Computed values

* SrAl2HfO6 (Imm2): PBE lattice parameter along the a axis 5.377 Å, b lattice parameter 7.509 Å, unit cell dimension c 5.250 Å, D_calc 6.519 g/cm³, nearest-neighbor distance averaged over all atoms 1.971 Å, smallest first-neighbour distance of strontium 2.317 Å